{"compound": "Ag4SiGeSe5S", "space_group": "Cm", "method": "vdW-DF3-opt1", "computed band gap [eV]": 0.00}
{"compound": "ScGe2SbSe5", "space_group": "P3m1", "method": "DFT-HSE06", "density of states within about 0.2 eV of the Fermi level [states/eV per atom]": 0.114}
{"compound": "Rh3Ti", "space_group": "P6_3/mmc", "method": "MS0", "remark": "doubtful: it includes the strain energy of another functional's geometry", "energy of formation [eV per atom]": -0.69}
{"compound": "stannite Cu2ZnGeS4", "space_group": "I-42m", "method": "r2SCAN+D3(BJ)-ATM", "energy of formation [eV per atom]": -0.62}